Calculated properties

We ran RPBE-D3//r2SCAN+rVV10 on bis(hexafluoroacetylacetonato)palladium adsorbed on α-cristobalite SiO2(101) with 4.9 single silanols per nm² (0.61 intact molecules per nm²) (remark: the same calculation in r2SCAN+rVV10 missed its lab check) and found that its adsorption energy (negative if bound) is -0.82 eV. We ran RPBE//r2SCAN+rVV10 on the etch step *PtCl2 + *Cl → PtCl3(g) (the Pt is an adatom, and takes Cl from the terrace) on Pt(111) with 0.9 Cl per nm² on its terrace (1.07 nm² cell) (remark: not checked against measurements; its electronic state is in doubt) and found that its reaction energy (to the adsorbed products, before desorption) is -0.39 eV. We ran r2SCAN on HSE06 geometries on a vacancy of Si next to interstitial H in zinc-blende SiGe (F-43m) (an ordered alloy, charge -1, spin 1, about C3v symmetry) and found that its net spin on all the Ge atoms is 1.26 electrons, its net spin on all the H atoms is 0.07 electrons and its net spin on all the Si atoms is 0.67 electrons. When Mg at the [1-210](10-11) STGB in hcp Ru (tilt axis [1-210], boundary plane (10-11)) (area per solute atom of 0.66 nm²) is calculated with RPBE (remark: only its sign in r2SCAN was checked against measurements), the Rice-Wang change in the work of separation per solute atom (negative if embrittling) (solute at its most stable site on either fracture surface) is -1.35 eV. We ran HSE06 ΔSCF on a Ge atom (bonded to 2 Si at 2.38 Å and 2 Ge at 2.41 to 2.42 Å; 9.0 Å into the Si0.5Ge0.5 from the interface) in a stack of SiO2/Si0.5Ge0.5(001) stack with the Si0.5Ge0.5 coherently strained to silicon (remark: atoms' shifts narrowly missed their lab check; one small model of the interface; the alloy is an ordered stand-in) and found that its core-level Ge 2p binding-energy shift (relative to the mean line inside the Si0.5Ge0.5) is -0.01 eV. We ran LAK on r2SCAN geometries on an O atom (neighbours Ga at 1.86 Å (which has 4 O), Ga at 2.06 Å (4 O), In at 2.18 Å (6 O), In at 2.33 Å (6 O); 2.35 Å from the defect) at an O vacancy (charge 0; the missing O was bonded to 1 In and 2 Ga; nearest metals Ga at 1.6 Å, In at 1.7 Å, Ga at 2.4 Å, Zn at 2.6 Å and In at 3.4 Å) in amorphous In-Ga-Zn oxide (In:Ga:Zn = 3:1:1) (remark: such values missed their lab check; a learned potential made the glass) and found that its quadrupole coupling C_Q of ¹⁷O is -2.07 MHz and its field-gradient asymmetry η is 0.57. When the cleavage of adsorbed CHCHCCHCHC into adsorbed CCHCHCCHC and one H adatom on the Si-terminated (021) face of TiSi2 in the C49 structure (lattice constants ordered a < c < b) is calculated with harmonic transition-state theory on optB88-vdW//rev-vdW-DF2 (remark: the same calculation in rev-vdW-DF2 missed its lab check on barriers), the log10 of the backward rate constant in s⁻¹ (300 °C, per site at unit coverages) is 9.2. When near-interface V_N, Si3N4 on the polar faces of GaN (3.7 Å into amorphous Si3N4 from interface 1 (Ga face, (0001), of GaN), site bonded to 3 Si) is calculated with HSE06 (remark: one site in one model; a metastable level; the defect moves or rebonds away from this site; includes a wider rearrangement of the stack; not converged with the cell's size; this method missed its lab check), the transition level above valence band of amorphous Si3N4 (0/-1) is 1.75 eV and the transition level below conduction band of amorphous Si3N4 (0/-1) is 2.69 eV.